Calculated properties

Formula & Symmetry & System & Functional & Remark & Result \\
\hline
amorphous Si$_{40}$O$_{70}$ cell representing SiOₓ at x = 1.75 & - & reaction Si-O + H2 → Si-H + H-O of one molecule with one Si-O bond, for one representative 1.61 Å Si–O bond, attacked Si coordinated by 4 O, leaving O by 2 Si, Si–O–Si angle 123° & r²SCAN on r²SCAN+rVV10 geometries & not checked against measurements; the glass is a bond-switching model & encounter complex energy relative to the infinitely separated molecule and glass -0.01 eV \\
sinoite (disilicon dinitride oxide) & - & C on the N site adjacent to C on the N site, charge 0, spin 1, about C1 symmetry, nucleus: C with 3 Si at 1.80 to 1.81 Å, part of the defect, 2.88 Å from the atom with the most spin & HSE06 & - & smallest-magnitude principal component of the carbon-13 HFC tensor -2.26 MHz; ¹³C hyperfine tensor eigenvalue with the second-largest absolute value -2.64 MHz; ¹³C hyperfine tensor eigenvalue with the largest absolute value 98.3 MHz; core spin-polarisation contribution to the ¹³C Fermi contact term -37.8 MHz \\
one H2O molecule incorporated in a-Ga$_2$O$_3$ (intact or as two OH groups) & - & - & HISS & a learned potential made the glass; not checked against measurements, and a related check on crystals missed & standard deviation over sites neighboring voids of the energy change on splitting the molecule into two hydroxyls 0.35 eV \\
Ga-Zn-O in the amorphous phase (Ga:Zn at. ratio 2:1) & - & O atom (bonded to 1 Ga and 2 Zn; 2.45 Å from the defect) at an O vacancy with one H 2.0 Å away (charge -1; as H on metal; the missing O was bonded to 2 Ga and 2 Zn; the metals nearest to the vacant site are Ga at 1.5 Å, Zn at 1.6 Å, Ga at 2.0 Å, Zn at 2.7 Å and Zn at 2.8 Å) & HSE06 on r²SCAN geometries & such values missed their lab check; a learned potential made the glass; metals trap two of the electrons & ¹⁷O quadrupolar coupling constant C_Q 3.62 MHz \\
dissociation of adsorbed RuCl4 into adsorbed RuCl3 and Cl on Cl-precovered Ru(0001) (5.9 Cl atoms per nm²) & - & 1.02 nm² surface supercell & harmonic transition-state theory on RPBE//rev-vdW-DF2 & an adsorbed state may be short-lived; the barrier may be too high, as the path starts above the reactants' lowest state; only an estimate, as no saddle converged; may be too fast, as any rise to the separated fragments isn't counted & 200 °C forward rate constant, log10(k/s⁻¹) 5.1; 300 °C forward rate constant, log10(k/s⁻¹) 6.5; 400 °C forward rate constant, log10(k/s⁻¹) 7.4 \\
magnesium substituting for gallium near the interface of amorphous HfO$_2$ on amorphous InGa$_3$Zn$_2$O$_8$ & - & at a depth of 0.5 Å in amorphous InGa$_3$Zn$_2$O$_8$ from interface 2, 4-fold coordinated by O & HISS & one site in one model; involves a charge at which the stack's own anions bond to each other; the same calculation in HSE06 missed its lab check & U_eff = E(q+1) + E(q−1) − 2E(q) at q = 0 -1.04 eV \\
monoclinic HfO2 & P21/c & Y on Hf's site next to interstitial Cu, charge -1, spin 1/2, about C1 symmetry, nucleus: O with 4 Hf at 2.10 to 2.32 Å, 2.88 Å from the atom with the most spin & HSE06 & this charge is never the stable one & ¹⁷O HFC principal value A$_{ii}$ (lowest in magnitude) -8.19 MHz; principal component of A(¹⁷O) with the second-largest magnitude -8.32 MHz; ¹⁷O A-tensor eigenvalue of largest magnitude -31.1 MHz; core-polarization contribution to the ¹⁷O isotropic hyperfine coupling constant 5.63 MHz \\
Hf$_{0.5}$Zr$_{0.5}$O$_2$ (orthorhombic, (100) orientation) on SiO$_2$ (amorphous) & - & Si atom (bonded to 4 O at 1.58 to 1.69 Å; 2.6 Å from the defect's centre; 0.9 Å into the amorphous SiO2 from the interface) at an O vacancy (charge +2; 0.4 Å into the orthorhombic Hf0.5Zr0.5O2 from the interface) in a stack & HSE06 ΔSCF & atoms' shifts narrowly missed their lab check; one small model of the interface; the alloy is an ordered stand-in; the frozen core made Si's shifts 12% too large in test molecules & Si 2p core-level shift relative to the same atom in the defect-free structure 0.82 eV \\